DFT results

Within rev-vdW-DF2, solid Fe(C5F5)(C5H5) (C5F5 has SMILES Fc1c(F)c(F)[c-](F)c1F) (2 formula units per primitive cell of the P21/m molecular crystal) (remark: this method missed its lab check on differences between like compounds; probably too high, as the crystal has no thermal expansion or disorder) is found to have a S_gas − S_solid at 298 K and 1 bar of 179 J/(mol K).
solid B3N9Cl6 (SMILES N#[N+]N1[B-](Cl)(Cl)N([N+]#N)[B-](Cl)(Cl)N([N+]#N)[B-]1(Cl)Cl) (4 formula units per primitive cell of the P21/c molecular crystal) was studied in rev-vdW-DF2 (remark: this method missed its lab check on differences between like compounds; probably too high, as the crystal has no thermal expansion or disorder; a very soft mode may overstate the entropy and pressure), where its S_gas − S_solid at 298 K and 1 bar equals 240 J/(mol K).